As$_2$In$_3$P [Pm, no. 6], point defect Fe$_\text{In}$ (site 3 of 6), with 4.17% iron by r²SCAN -> lattice constant a 7.369 Å, lattice constant b 4.254 Å, lattice constant c 10.43 Å, mean distance from the doped site to its 4 nearest neighbours 2.428 Å, change in volume per atom -1.106 %
InSiTe3 [P-31m], Mg substituting for In, 25% Mg by r2SCAN+D3(BJ) -> lattice constant a 7.014 Å, lattice constant c 7.236 Å, mean distance from the doped site to its 6 nearest neighbours 2.986 Å, change in volume per atom -1.441 %
MgGeP2 [I-42d], Rh substituting for Mg, 1 in 8 by r²SCAN -> lattice constant a 5.741 Å, lattice constant c 10.47 Å, mean distance from the doped site to its 4 nearest neighbours 2.305 Å, change in volume per atom -1.926 %
In3Sn [Pm-3m] by r²SCAN -> lattice constant a 4.739 Å, density 7.228 g/cm³, mean distance to the nearest neighbour 3.351 Å, shortest distance between two atoms 3.351 Å